DFT results

| formula | symmetry | case | theory | cell volume per atom [Å3/atom] |
|---|---|---|---|---|
| tetragonal BaBe₂PAs | I4mm, No. 107 | - | PET-OMAD-S (machine-learned potential) | 18.4 |
| monoclinic HgZnCdSe₃ | Cc, No. 9 | -2% uniaxial strain parallel to [010] | DFT-PBEsol | 26.1 |
| cubic CaSrMgMoO₆ | F4̄3m, No. 216 | - | DFT-PBEsol | 11.9 |
| tetragonal Mg₄Zn₃O₇ | I4/mmm, No. 139 | (001) in-plane biaxial strain of -1.5% | PET-OMat-S (machine-learned potential) | 9.8 |
| monoclinic TiVS₃Se | Cm, No. 8 | - | r2SCAN+rVV10 | 19.2 |
| tetragonal ordered PtSe₀.₇₅S₀.₂₅ | I4̄2m, No. 121 | - | DFT (LDA) | 20.0 |
| monoclinic AlB₃Sb₂As₂ | Cm, No. 8 | - | PET-OMat-S (machine-learned potential) | 18.5 |
| tetragonal Ti₂PdPtGe₂ | P4̄m2, No. 115 | - | r2SCAN0 | 17.0 |
| orthorhombic PbHg₂ZnTe₃S | Pmm2, No. 25 | - | PET-MAD-S 1.6+D3(BJ) (machine-learned potential) | 33.1 |
| Ba2TaO4 | I4/mmm | - | BLYP | 16.9 |
| rhombohedral ordered In₀.₈Ga₀.₂P₀.₄Sb₀.₆ | R3m, No. 160 | (0001) in-plane biaxial strain of +0.8% | DFT-r2SCAN | 30.4 |
| tetragonal Ti₅WCu₂ | I4/mmm, No. 139 | - | r2SCAN+SOC | 15.4 |